First-principles data

| compound | space group | theory | ρ_calc [g cm⁻³] | formation energy with respect to competing phases [meV atom⁻¹] | cohesive energy per atom [eV atom⁻¹] | DOS(EF) [per eV per atom] |
|---|---|---|---|---|---|---|
| Hf3CaN4 | C2/m, #12 | r2SCAN meta-GGA | 10.84 | 19 | 6.90 | 0.20 |